Simulation summary

* 27R-SiC in R3m, +0.75% uniaxial strain along [1-100]: PET-OMAD-S (machine-learned potential) strain energy 0.767 meV/atom, axial stress under uniaxial loading (tensile positive) 3.231 GPa